## monoclinic HfO2 (P21/c), Mg on Hf's site next to W on Hf's site, in its lowest form at each charge
DFT-r2SCAN results
remark: the supercell may bias an open shell's anisotropy; not checked against measurements
slope of the formation energy with tensile biaxial strain in the (001) plane (charge -1, Fermi level at the valence band top): 77 meV/%
slope of the formation energy with tensile strain under uniaxial stress along [100] (charge -1, Fermi level at the valence band top): -15 meV/%

## fluorinated wurtzite ZnO(10-10), with 11.9 F per nm², surface F atom (bonded to 2 Zn, and to In of the adsorbate; 0.1 Å below the adsorbate-free surface's top heavy atom) beside reacted InMe3 (split into C2H6In (on F and O) and CH3 (on Zn)), coverage 0.75 per nm²
r²SCAN ΔSCF on r²SCAN+rVV10 geometries results
remark: its lab check passed, but had no case like this; the surface is metastable, as it has a lower form; other products may be lower
core-level F 1s binding energy (from the vacuum level of the adsorbate-free surface, calibrated to one measured line): 691.16 eV

## 2H-AlN, germanium atom occupying an aluminum lattice site paired with an aluminum vacancy defect (GeAl–VAl), charge +1, spin 3/2, about Cs symmetry, nucleus: Al with 4 N at 1.87 to 1.88 Å, 1.88 Å from the atom with the most spin, mean of 2 alike
DD-PBE0 on HSE06 geometries results
net spin on the atom (in its Voronoi cell): 0.001 electrons

## CuAu-I ordered InGaAs2 (P-4m2, #115), tellurium atom occupying an arsenic lattice site paired with an arsenic vacancy defect (TeAs–VAs), In and Ga in alternate (001) planes (the real alloy is mostly random), charge +2, atom: In with 2 As at 2.70 to 2.76 Å, 1 Te at 2.93 Å and 1 In at 3.05 Å, 1.9 Å from the defect
PBEsol ΔSCF on r²SCAN geometries results
remark: such values missed their lab check, which had only other elements; one k-point can split like atoms by about 0.3 eV
core-level In 3d binding-energy shift (relative to the perfect crystal): 0.47 eV

## gas-phase formation of Al(CH3)Cl2 and Si(CH3)4 from Al(CH3)2Cl and SiCl(CH3)3 via ligand exchange
ωB97M-V//ωB97X-D3(BJ) results
remark: not checked against measurements
activation enthalpy at 298 K (from separated reactants, singlet path): 79.6 kJ/mol

## reaction MoHCp(CO)3* → MoH(cyclo[CCHCHCHCH])(CO)3* + H* on Mo(110) precovered with 1.7 (Cp) per nm², simulation cell of 1.75 nm² in the surface plane
harmonic transition-state theory on optB88-vdW//rev-vdW-DF2 results
remark: the same calculation in rev-vdW-DF2 missed its lab check on clean surfaces' barriers; the barrier may be too high, as the path starts above the reactants' lowest state; may be too fast, as any rise to the separated fragments isn't counted
log10 of the reaction probability per collision from the gas (300 °C, if the layer doesn't block it): 0.0

## reaction MoH2(NH3)Cp2* → MoH2Cp2* + NH3* on Mo/N-terminated β-Mo2N(001)
harmonic transition-state theory on rev-vdW-DF2 results
remark: this method missed its lab check on barriers; an adsorbate's ring lies on the surface, and has nearly left its metal; the program warned about an electronic state; the barrier may be far too high, as the path may not begin at the reactant's lowest pose
log10 of the backward rate constant in s⁻¹ (300 °C, per site at unit coverages): -3.3

## Ge_2Si≡Ge• centre near the interface of SiO2 on relaxed Si0.25Ge0.75(001), 0.5 Å into the Si0.25Ge0.75 from interface 2, total charge 0, reaction: Ge-H → bare Ge + H on a nearby anion
RPBE + transition-state theory with a kT/h prefactor results
remark: one path at one site in one model; the same calculation in HSE06 missed its lab check
log10 of the zero-point-corrected forward rate per second (at 125 °C): -14.6
log10 of the zero-point-corrected forward rate per second (at 400 °C): -3.1
log10 of the zero-point-corrected reverse rate per second (at 125 °C): 9.2
log10 of the zero-point-corrected reverse rate per second (at 400 °C): 10.9

## amorphous oxide with a metal composition of In:Ga:Zn = 3:2:1, Ga atom (bonded to 4 O; 3.49 Å from the defect) at interstitial H (charge -1; as H on metal; nearest metals Ga at 1.6 Å, Ga at 2.9 Å, In at 3.0 Å, Zn at 3.5 Å and Ga at 3.5 Å)
DFT-r2SCAN results
remark: such values missed their lab check; a learned potential made the glass; usually not the lowest form at this charge
quadrupole coupling C_Q of ⁷¹Ga: 18.1 MHz
field-gradient asymmetry η: 0.24

## amorphous In-Ga oxide (In:Ga = 2:1), O atom (bonded to 3 In; 3.84 Å from the defect) at an O vacancy (charge 0; the missing O was bonded to 2 In and 1 Ga; nearest metals Ga at 1.6 Å, In at 1.9 Å, In at 2.6 Å, Ga at 3.1 Å and In at 3.6 Å)
DFT-r2SCAN results
remark: not checked against measurements; a learned potential made the glass; with the core hole its sign may differ
initial-state O 1s binding-energy shift (relative to its element's mean in the defect-free film): -0.90 eV
initial-state O 1s binding-energy shift (relative to the same atom without the defect): -0.06 eV

## ZrSi2 (Cmcm, #63), iron interstitial defect (Fe(i))
DFT-r2SCAN results
remark: not checked against measurements
solution energy (against bulk Fe): -0.67 eV

## gaseous SiMeF3, name: trifluoro(methyl)silane
binary-encounter-Bethe (BEB) theory on G0W0 levels//ωB97X-D3(BJ) results
remark: this method missed its lab check
peak total electron-impact ionization cross section: 8.38 Å²

## MgZnSe2 (P-4m2, #115), molybdenum atom occupying a zinc lattice site (MoZn), ordered alloy
DD-RSH-CAM results
distance from the Mo atom to its nearest neighbour, Se (charge -1): 2.60 Å
displacement of the Mo atom from the lattice site (charge -1): 0.48 Å

## amorphous In-Ga-Zn oxide (In:Ga:Zn = 4:1:1), In atom (bonded to 6 O; 2.97 Å from the defect) (the higher in shift of 2 such) at interstitial H (charge -1; as a hydroxyl; nearest metals Zn at 2.4 Å, In at 2.5 Å, Zn at 2.7 Å, In at 2.8 Å and In at 3.0 Å)
DFT-r2SCAN results
remark: not checked against measurements; a learned potential made the glass; it may ionize in a larger cell; metals trap two of the electrons, and in HSE06 such forms are almost never as stable as charge +1; without the cell's charged background, about 0.2 eV higher per unit of positive charge; with the core hole its sign may differ
initial-state In 1s binding-energy shift (relative to its element's mean in the defect-free film): 0.69 eV
initial-state In 1s binding-energy shift (relative to the same atom without the defect): 0.04 eV

## β-ZrF4(100) with one extra ZrF4 unit, reaction Zr(HCOO)* + F* + HCOOH(g) → Zr(HCOO)2* + HF(g) at the added Zr atom (originally bonded to 6 F), lateral cell area of 1.54 nm²
HSE06-D3(BJ)//r²SCAN+rVV10 results
remark: not checked against measurements
reaction energy of the ligand's uptake: -0.41 eV

## bare (101) surface of anatase TiO2, Hf atom (in C4H12HfN2; bonded to 2 N, and to 4 O of the surface) of the adsorbed product of the step Hf(NMe2)3* → Hf(NMe2)2* + NMe2* (earlier: Hf(NMe2)4 dissociates at its bond to NMe2), surface coverage 0.86 nm⁻²
r²SCAN ΔSCF on r²SCAN+rVV10 geometries results
remark: its lab check passed, but had no case like this; its calibration, in a metal, may not carry over; the product may have lower forms; less sure for a transition metal in a compound
core-level Hf 4f7/2 binding energy (from the vacuum level of the adsorbate-free surface, calibrated to one measured line): 21.60 eV

## decomposition of Al(CH3)Cl2* to Al(CH3)Cl* + Cl* on the Al/Co termination of CoAl(110) in the presence of preadsorbed aluminum (13.2 atoms/nm²), simulation cell of 0.91 nm² in the surface plane
rev-vdW-DF2 results
remark: this method missed its lab check on clean surfaces' barriers; a bond is so stretched that an adsorbate may be little more than its pieces; the saddle has no imaginary mode on a rigid slab; a reactant or product has no intact minimum; further bonds break past the saddle
activation barrier from the adsorbed reactant: 0.30 eV

## cubic Y2O3 (Ia-3, #206), platinum interstitial defect (Pt(i)), lowest-energy structure on the migration pathway
DFT-r2SCAN results
remark: a rival form or path lies close; not checked against measurements
lowest principal value of the elastic dipole (positive if it expands the crystal) (charge +2, Fermi level at the valence band top): 3.6 eV
middle principal value of the elastic dipole (positive if it expands the crystal) (charge +2, Fermi level at the valence band top): 9.4 eV
highest principal value of the elastic dipole (positive if it expands the crystal) (charge +2, Fermi level at the valence band top): 25.6 eV

## SiH2Cl2 adsorbed on Si-terminated MnP-type RhSi(011) (axes b < a < c) precovered with 4.4 PF3 per nm², simulation cell of 1.58 nm² in the surface plane
rev-vdW-DF2 results
net Bader charge on the adsorbate: 0.03 e
work function change on adsorption: 0.14 eV
highest harmonic wavenumber of the adsorbate: 2217 cm-1

## (V_O + H) near the interface of amorphous SiO2 with overlying orthorhombic Hf0.5Zr0.5O2(100), depth into orthorhombic Hf0.5Zr0.5O2 from interface 1: 1.8 Å
DFT-HSE06 results
remark: one site in one model; the defect moves or rebonds away from this site; the passivant doesn't stay bonded at the defect; a nearby site is lower; a lower state of another sort isn't counted; includes a wider rearrangement of the stack; its depth differs with its charge; not checked against measurements
binding energy (positive if bound) relative to a free H atom (Fermi level at the VBM of orthorhombic Hf0.5Zr0.5O2): 4.66 eV
binding energy (positive if bound) relative to a free H atom (Fermi level at mid-gap of orthorhombic Hf0.5Zr0.5O2): 1.88 eV

## single C atom on a freestanding 1H-WS2 monolayer with one S vacancy in the top surface
RPBE-D3(0) on r²SCAN+rVV10 geometries results
remark: barely checked against measurements
energy relative to an adatom on the pristine sheet (at its deepest site): -4.94 eV

## reaction Ni(CH2CHCH2)(Cp)* → Ni(CH2CCH2)(Cp)* + H* on Si-terminated NiSi2(111) precovered with 15.6 Ni per nm², simulation cell of 1.15 nm² in the surface plane
optB88-vdW//rev-vdW-DF2 results
remark: the same calculation in rev-vdW-DF2 missed its lab check on clean surfaces' barriers
activation barrier from the adsorbed reactant: 1.19 eV
energy of the transition state relative to the gas-phase reactant: -1.11 eV

## the gas-phase dissociative electron attachment e⁻ + NbCl4(NHtBu) → NbCl4⁻ + NHtBu
r²SCAN-D4//ωB97X-D3(BJ) results
remark: not checked against measurements
thermochemical threshold energy at 0 K: 0.22 eV

## α-cristobalite SiO2(101) with 4.9 single silanols per nm², band of the bend of CH bonded to two C and Hf (mixed with the C-C stretch of CH bonded to two C and Hf; the 4th highest in wavenumber of 6 such; 4 modes per cell) at the reacting site after the step O-H* + HfCp2Cl2 → O-Hf(C5H5)2Cl* + HCl, 1.6 nm² cell
rev-vdW-DF2 results
remark: not checked against measurements; the product may have lower forms
infrared intensity (per cell, field normal to the surface): 27 km/mol